Task: estimate the LDA result for the (001) surface of Fe (Fm-3m, cubic) (3.4 Å film) (remark: doubtful).
Answer: electronic DOS in a window of about ±0.2 eV centered on the Fermi energy 2.415 states/eV per atom

Task: estimate the LDA result for NbWS3Se (Cm, monoclinic).
Answer: electronic DOS in a window of about ±0.2 eV centered on the Fermi energy 0.458 states/eV per atom